Within PBEsol on HSE06 geometries, Ge on Si's site next to interstitial O in β-Si3N4 [P63/m] (charge -1, spin 1/2, about C1 symmetry, nucleus: N with 2 Si at 1.71 to 1.78 Å and 1 Ge at 1.82 Å, 2.17 Å from the atom with the most spin) (remark: this charge is never the stable one) is found to have a ¹⁴N Fermi contact hyperfine constant of 6.16 MHz, a ¹⁴N anisotropic hyperfine constant b (A∥ = a + 2b) of 13.4 MHz and a Voronoi spin population of the atom of 0.240 electrons.

a free-standing (010) slab of antipolar orthorhombic (Pbca) ZrO₂ with 6 cation layers (lattice allowed to relax in the film plane, areas evaluated as cut, nothing adsorbed, axes of the 10.1 × 5.3 × 5.1 Å cell) was studied in r²SCAN+rVV10 (remark: not checked against measurements), where its interlayer spacing between cation layers 1 and 2 (numbered from the surface, averaged over both faces) equals 2.508 Å, its interlayer spacing between cation layers 2 and 3 (numbered from the surface, averaged over both faces) equals 2.625 Å and its interlayer spacing between cation layers 3 and 4 (numbered from the surface, averaged over both faces) equals 2.621 Å.

Within LAK on r²SCAN geometries, an In atom (bonded to 5 O; to 6 O without the defect; 2.49 Å from the defect) at an O vacancy holding two H (charge 0; as two H on metals; the missing O was bonded to 3 In and 1 Zn; nearest metals Zn at 2.1 Å, In at 2.2 Å, In at 2.3 Å, In at 2.5 Å and Zn at 3.1 Å) in a-InGaZnO (In:Ga:Zn = 4:2:3) (remark: such values missed their lab check, which had only other elements; a learned potential made the glass) is found to have a ¹¹⁵In NQCC (C_Q) of 347 MHz.

gaseous Pt(CO)3(PH3) (name: tricarbonyl(phosphine)platinum) was studied in binary-encounter-Bethe (BEB) theory on Hartree-Fock orbitals with an ωB97M-V threshold (remark: not checked against measurements; Hartree-Fock's electronic state may differ from DFT's), where its total electron ionization cross section at 70 eV equals 17.3 Å², its total electron ionization cross section at 100 eV equals 17.3 Å², its total electron ionization cross section at 200 eV equals 14.4 Å², its total electron ionization cross section at 500 eV equals 8.78 Å² and its total electron ionization cross section at 1000 eV equals 5.41 Å².

2-butyne adsorbed on hydroxylated α-Al2O3(0001), with 15.3 bridging OH per nm² (molecular adsorbate, areal density 0.73 nm⁻²) was studied in rev-vdW-DF2//r²SCAN+rVV10 (remark: not checked against measurements), where its ΔE_ads (negative means binding) equals -0.49 eV.

Within rev-vdW-DF2, an ordered monolayer of the phosphonic acid C12H27O3P (R-PO(OH)2 → RPO3H* + ½ H2, R = dodecyl) on bare (110)-oriented molybdenum surface (molecular coverage 4.77 nm⁻², 1 per periodic cell) (remark: this kind of calculation missed its lab check; such tilts were far too large) is found to have an off-normal tilt of the molecular chains of 33 °.

Within optB88-vdW on rev-vdW-DF2 geometries, an ordered monolayer of the carboxylic acid C3H6O2 (R-COOH → RCOO* + ½ H2, R = ethyl) on bare (0001)-oriented ruthenium surface (molecular coverage 3.97 nm⁻², 1 per periodic cell) (remark: this kind of calculation missed its lab check; such changes were mostly too negative; noisy by about 0.05 eV) is found to have a change in work function after coating (Δφ) of -1.60 eV.

Within DFT-PBEsol, the band of the Si-H stretch of SiH3 bonded to Si (the lower in wavenumber of 2 such; one mode per cell) at the reacting site after the step Si2H6(g) → Si2H5* + H* (at the two atoms of one dimer (bare Si and bare Si)) on clean Si0.25Ge0.75(001)-2×1 (2.5 nm² supercell) (remark: not checked against measurements; the product may have lower forms; rough, from few k-points) is found to have an infrared band strength per cell, summed over the two in-plane axes of 1200 km/mol.

Within DFT-HSE06, Zn on Si's site next to Zn on Si's site in diamond cubic Si [Fd-3m] (charge +1, spin 1/2, about C2h symmetry, nucleus: Si with 4 Si at 2.33 to 2.36 Å, 3.81 Å from the atom with the most spin, mean of 4 alike) (remark: probably depends on the cell's size; sensitive to the k-mesh) is found to have a Voronoi spin population of the atom of 0.011 electrons, a p-orbital spin population in the atom's PAW sphere of 0.005 electrons and an integrated d spin density inside the atomic PAW sphere of 0.001 electrons.

Within harmonic transition-state theory on optB88-vdW//rev-vdW-DF2, CH₃C(N)NC(CH₂)CHO(ads) → CH₃C(N)NC(CH₂)CO(ads) + H(ads) on the Cu(111) surface (remark: the same calculation in rev-vdW-DF2 missed its lab check on barriers) is found to have a log10(k1/s⁻¹), forward step, T = 200 °C of 3.1, a log10(k1/s⁻¹), forward step, T = 300 °C of 5.0, a log10(k1/s⁻¹), forward step, T = 400 °C of 6.2 and a log10 kb (s⁻¹ per site, unit coverages) at 300 °C of 8.5.

The reaction [C7H5O2]* + Ru(tmm)(CO)3 → [C7H5O2]Ru(tmm)(CO)2* + CO (Ru(tmm)(CO)3 = tricarbonyl(trimethylenemethane)ruthenium) at a full inhibitor layer of benzoic acid (bound by PhCOOH + OH* → C7H5O2* + H2O; 0.7 per nm²) on methylated a-SiO₂ slab modeling SiOCH, bearing 2.8 Si-CH₃ groups and 1.4 OH groups per nm² (1.45 nm² surface unit cell) was studied in HSE06-D3(BJ)//r²SCAN+rVV10 (remark: not checked against measurements; one patch of a glass that a learned potential made; the slab may have a lower form), where its reaction energy with the products still adsorbed, referenced to the separated reactants equals 0.94 eV and its reaction energy between isolated reactants and isolated products equals 0.95 eV.

Within HSE06 + Boltzmann transport with a constant mean free path, the lanthanum nickel silicide LaNi₂Si₂ [I4/mmm] (r2SCAN lattice parameters and atomic positions) (remark: not checked against measurements) is found to have a three-axis-averaged transverse orbital Δρ/ρ(0) at Bℓ = 100 T nm (ℓ the mean free path) of 0.95 %, a three-axis-averaged transverse orbital Δρ/ρ(0) at Bℓ = 1000 T nm (ℓ the mean free path) of 18 %, a longitudinal Lorentz-force magnetoresistance Δρ/ρ0 (three-axis mean, B × mean free path = 100 T nm) of 0.37 % and a longitudinal Lorentz-force magnetoresistance Δρ/ρ0 (three-axis mean, B × mean free path = 1000 T nm) of 7.0 %.

Within PBEsol + defect scattering theory, Li at a substitutional site (LiW) in W [Im-3m] (remark: spin-orbit coupling would change it) is found to have a specific residual resistivity (dilute limit) of 6.03 μΩ cm per at.%.

a freestanding rutile-type GeO₂ (P42/mnm) nanosheet with (001) faces and a thickness of 7 cation layers (clean surface) was studied in r²SCAN+rVV10 (remark: not checked against measurements), where its interlayer spacing between cation layers 1 and 2 (numbered from the surface, averaged over both faces) equals 1.091 Å, its interlayer spacing between cation layers 2 and 3 (numbered from the surface, averaged over both faces) equals 1.637 Å and its interlayer spacing between cation layers 3 and 4 (numbered from the surface, averaged over both faces) equals 1.391 Å.

Within LAK on r²SCAN geometries, a Zn atom (bonded to 4 O; 3.29 Å from the defect) at an O vacancy holding two H (charge 0; as two H on metals; the missing O was bonded to 2 In, 1 Ga and 1 Zn; nearest metals Zn at 2.0 Å, Ga at 2.4 Å, In at 2.5 Å, In at 2.5 Å and Ga at 3.3 Å) in amorphous InGaZnO₄ with a low mass density of 4.75 g cm⁻³ (remark: such values missed their lab check; a learned potential made the glass) is found to have a zinc-67 quadrupolar coupling C_Q of 32.4 MHz.

Within ωB97M-V//ωB97X-D3(BJ), the gas-phase dissociative ionization e⁻ + SnHMe3 → SnMe3⁺ + H + 2 e⁻ (remark: not checked against measurements) is found to have a thermodynamic threshold energy at 0 K of 9.55 eV.

Within r²SCAN+rVV10, Ti-alloyed polar Pca2₁ HfO₂ with Ti on 12.5% of cation sites ((001) thin film under 0% epitaxial strain, equal biaxial, one Hf₂₈Ti₄O₆₄ SQS supercell, single-domain, Cartesian 1 along the longest lattice vector of the polar cell, 3 along +P with fluorite as the zero of polarization) is found to have a clamped-ion e33 of 0.65 C m⁻², an internal-strain term of e33 of -2.54 C m⁻² and a clamped-ion component C33 of the elastic tensor of 456 GPa.

*CH₃F → *CH₃ + *F on theta-CuAl₂(001) (Al-terminated) was studied in RPBE//rev-vdW-DF2 (remark: a structure isn't fully relaxed), where its activation barrier relative to the adsorbed reactant equals 0.39 eV and its ETS relative to the gas-phase reactant equals 0.49 eV.

HfRuP [P-62m] was studied in RPBE + Boltzmann transport (remark: the same calculation in r2SCAN missed its lab check; the phonons aren't converged; the lattice has imaginary phonons at 295 K in one or more functionals; the mean free path is too short for Boltzmann transport to be reliable), where its ρa(373 K), phonon-limited equals 750 micro-ohm cm, its c-axis phonon-limited resistivity at 373 K equals 135 micro-ohm cm and its ρph,avg at 373 K (average over directions) equals 298 micro-ohm cm.

Within DFT-r2SCAN, a Zn atom (bonded to 5 O; 3.66 Å from the defect) at an O vacancy (charge 0; the missing O was bonded to 3 Ga; nearest metals Ga at 1.4 Å, Ga at 1.6 Å, Ga at 3.3 Å, Zn at 3.3 Å and Zn at 3.3 Å) in a-InGaZnO (In:Ga:Zn = 1:3:2) (remark: such values missed their lab check; a learned potential made the glass) is found to have a zinc-67 quadrupolar coupling C_Q of 14.5 MHz and an EFG asymmetry parameter η of 0.24.

Within ωB97M-V/SMD//B3LYP-D4 with no outer waters, the aqueous speciation reaction [TaO(OH)₃(H₂O)₂] + C₆H₆O = [Ta(C₆H₅O)(OH)₄(H₂O)] + H₂O (ligand, in any protonation state: phenolate) (remark: not checked against measurements, and ωB97M-V/SMD's mean absolute error on binding constants is 8.1 log units) is found to have a decimal logarithm of the equilibrium constant K at 25 °C of 2.3 and a ΔG°_rxn(25 °C) of -13.1 kJ/mol.

SiF₂(ads) → SiF(ads) + F(ads) on the Ir(111) surface was studied in RPBE//rev-vdW-DF2, where its activation barrier relative to the adsorbed reactant equals 1.39 eV and its ETS relative to the gas-phase reactant equals -1.25 eV.

Within LAK on r²SCAN geometries, an H atom (neighbours Zn at 1.64 Å (which has 3 O), Zn at 1.75 Å (3 O); nearest O at 2.64 and 2.97 Å) at an O vacancy holding one H (charge +1; as H on metal; the missing O was bonded to 4 Zn; nearest metals Zn at 1.7 Å, Zn at 2.0 Å, Zn at 2.4 Å, Zn at 2.6 Å and Zn at 3.4 Å) in amorphous In-Zn oxide (In:Zn = 1:3) (remark: such values missed their lab check, which had only other elements; a learned potential made the glass; includes a lasting rearrangement of the glass) is found to have a C_Q(²H) of 0.048 MHz and an EFG asymmetry parameter η of 0.70.

Within DFT-HSE06, a silicon–carbon divacancy (VSi–VC) in zincblende CSi (3C polytype, charge +1, spin 3/2, about C3v symmetry, nucleus: Si with 3 C at 1.86 to 1.87 Å, 3.78 Å from the atom with the most spin, mean of 3 alike) (remark: a state with opposed spins is lower; not HSE06's ground state; the isotropic part lacks core polarization) is found to have a ²⁹Si principal hyperfine coupling constant (smallest in magnitude) of -0.83 MHz, a ²⁹Si principal hyperfine coupling constant (intermediate in magnitude) of -1.03 MHz and a largest-magnitude principal value of the ²⁹Si hyperfine tensor of -1.91 MHz.

Within HSE06 on r²SCAN geometries, a Zn atom (neighbours O at 1.99, 2.00, 2.07 and 2.16 Å; H at 1.87 Å; nearest metal Zn at 2.99 Å; 1.87 Å from the defect) at an O vacancy holding two H (charge +1; as two H on metals; the missing O was bonded to 2 In and 2 Zn; nearest metals Zn at 2.0 Å, In at 2.0 Å, Zn at 2.2 Å, In at 2.9 Å and Ga at 3.0 Å) in a-InGaZnO (In:Ga:Zn = 1:1:4) (remark: a learned potential made the glass; the structure isn't a minimum in HSE06; this form is never the stable one in HSE06) is found to have a s-like net spin within the atom's PAW radius of -0.004 electrons, a p-orbital spin population in the atom's PAW sphere of 0.010 electrons and a d contribution to the atomic spin moment inside the PAW sphere of 0.030 electrons.

an extra Ru atom in amorphous SiO₂ with one OH group per six Si (charge state +3, ground-state site in each structural model, averaged over models) was studied in DFT-r2SCAN (remark: this method missed its lab check; the glass is a bond-switching model), where its nearest-neighbour distance from Ru equals 1.87 Å.

Within DFT-r2SCAN, one additional O atom incorporated in an amorphous Ta₇₅Si₂₅ matrix (in one cell, at the most stable site, with nearby atoms Ta 2.11, Ta 2.11, Ta 2.14, Ta 2.16, Ta 2.16 Å away) (remark: a learned potential made the glass) is found to have a QTAIM charge on O of -1.36 e, an approximate partial volume of O of 4.1 Å³ and a largest displacement magnitude among host atoms (on Ta) of 0.70 Å.

the product complex of the gas-phase silylation Hf(CH3O)4 + Si2H6 → Hf(CH3O)3(SiH3) + SiH3OCH3 (singlet) was studied in r²SCAN-D4//ωB97X-D3(BJ) (remark: not checked against measurements), where its ΔH_298 with respect to the isolated reactants equals 9.5 kJ/mol.

Within r²SCAN+rVV10, (0001)-oriented wurtzite AlN between shorted (110)-oriented tungsten electrodes (tFE = 6 cation layers, W (bcc) strained to the FE, abrupt interfaces, single domain) (remark: not checked against measurements) is found to have a min. principal electrode strain for lattice matching to the film (tensile > 0) of -1.7 % and a higher principal misfit strain in the electrode fitted to the film (+ tensile, − compressive) of 0.4 %.

Within RPBE//rev-vdW-DF2, the reaction Pt(MeCp)(CH3)3* → Pt(MeCp)(CH2)(CH3)2* + H* on Pt(111) (remark: the reactant is unbound in this method, so this means little) is found to have an activation barrier relative to the adsorbed reactant of 0.78 eV.

the gas-phase reaction Hf(NHMe)4 → HfH(NHMe)3 + HN=CH2 was studied in CCSD(T)//PBE0-D3(BJ) (remark: not checked against measurements), where its enthalpy change of the reaction at 298 K equals 202.1 kJ/mol.

Within DFT-r2SCAN, an In atom (neighbours O at 2.06, 2.11, 2.14, 2.17 and 2.20 Å; nearest metal Zn at 2.99 Å; 2.36 Å from the defect) at an O vacancy (charge +2; the missing O was bonded to 3 In and 2 Zn; nearest metals Zn at 2.2 Å, In at 2.4 Å, In at 2.4 Å, Zn at 2.4 Å and In at 2.6 Å) in a-In-Zn-O (cation ratio In:Zn = 1:2) (remark: not checked against measurements; a learned potential made the glass; without the cell's charged background, about 0.2 eV higher per unit of positive charge; with the core hole its sign may differ) is found to have an initial-state ΔBE(In 1s) vs. the In mean in the defect-free film of 0.27 eV and an initial-state chemical shift of the In 1s XPS binding energy from the same atom's defect-free value of 0.49 eV.